Formula & Space group & Case & Method & Remark & Result \\
\hline
Lu2IrAgBi2 & R3m & neutral Lu-on-Ag antisite, 24-atom cell & GGA-PBEsol & doubtful: the average over energy may be far from the value at the Fermi level itself, and can even change the other way & N(E) within ~0.4 eV of E$_F$ 0.290 states/eV per atom \\
Al1 Na1 Si1 & Cmme, #67 & neutral Si vacancy (VSi), -1% biaxial strain in the (110) plane, 24-atom supercell & revTPSS & - & N(E) within ~0.4 eV of E$_F$ 0.195 states/eV per atom \\
ordered Sr$_{1.5}$Ca$_{1.5}$Hg$_2$ & Amm2, #38 & Al replacing Hg (AlHg) (site 3 of 3), doped with 25% aluminum & PBE+D3 & - & N(E) within ~0.4 eV of E$_F$ 0.909 states/eV per atom \\
C1 Hf4 N3 & Pm$\bar{3}$m, #221 & - & vdW-DF & - & N(E) within ~0.4 eV of E$_F$ 0.282 states/eV per atom \\
Ag7 Au1 & Pmm2, #25 & - & GGA-PBEsol & - & N(E) within ~0.4 eV of E$_F$ 0.284 states/eV per atom \\
ditantalum silicide & I4/mcm, #140 & As replacing Si (AsSi), doped with 25% arsenic & r²SCAN & - & N(E) within ~0.4 eV of E$_F$ 0.571 states/eV per atom \\
Ta2NbWC4 & P3m1 & neutral Nb-on-Ta antisite (site 1 of 2), 32-atom cell & GGA-PBEsol & - & N(E) within ~0.4 eV of E$_F$ 0.252 states/eV per atom \\
Hf5 N6 Zr1 & C2/m, #12 & O replacing N (ON) (site 2 of 2), doped with 5.56% oxygen & GGA-PBE & - & N(E) within ~0.4 eV of E$_F$ 0.303 states/eV per atom \\
Li1 O4 Ti2 & I4$_1$/amd, #141 & - & GGA-PBEsol & - & N(E) within ~0.4 eV of E$_F$ 0.349 states/eV per atom \\
Li1 Ru1 Sn4 & I4/mcm, #140 & neutral Li on the Ru site (LiRu), supercell of 24 atoms & GGA-PBE & - & N(E) within ~0.4 eV of E$_F$ 0.354 states/eV per atom \\
CaCu5-type LaNi5 & P6/mmm & neutral La vacancy, 36-atom cell & r²SCAN & - & N(E) within ~0.4 eV of E$_F$ 0.933 states/eV per atom; degree of spin polarisation around E$_F$ -63.24 %; largest on-site spin moment 0.740 Bohr magnetons \\
AuCu3Sn4 & P-3m1 & - & GGA-PBE & - & N(E) within ~0.4 eV of E$_F$ 0.306 states/eV per atom \\
Hf1 Si1 Ta1 & Fmmm, #69 & Nb replacing Ta (NbTa), doped with 8.33% niobium & vdW-DF-C09 & - & N(E) within ~0.4 eV of E$_F$ 0.535 states/eV per atom \\
Rb2Bi3 & Fmmm & neutral Bi vacancy (6-fold site), 30-atom cell & GGA-PBE & - & N(E) within ~0.4 eV of E$_F$ 0.499 states/eV per atom \\
HfTiVN3 & P3m1 & neutral Hf vacancy, 24-atom cell & DFT-LDA & - & N(E) within ~0.4 eV of E$_F$ 0.389 states/eV per atom; total spin magnetic moment of the cell 0.000 Bohr magnetons; largest on-site spin moment 0.001 Bohr magnetons \\
Nb5 Sn6 V1 Y1 & Cmm2, #35 & - & r²SCAN & - & N(E) within ~0.4 eV of E$_F$ 0.420 states/eV per atom; enthalpy of mixing ΔH$_{mix}$ from the P6/mmm end members YNb$_6$Sn$_6$ and YV$_6$Sn$_6$ 9.426 meV per atom \\